We ran PBE+D3(BJ) on ordered MoS1.5Se0.5 (Pm, no. 6) and found that its volume is 17.9 Å^3/atom.